* Cl at the Σ3 (111)[1-10] symmetric tilt grain boundary in bcc W, interstitial impurity, 1.44 impurity atoms per nm²: r²SCAN shortest Cl-W distance 2.28 Å, Bader charge of the Cl solute -1.01 e, expansion normal to the boundary, relative to the clean one 0.13 Å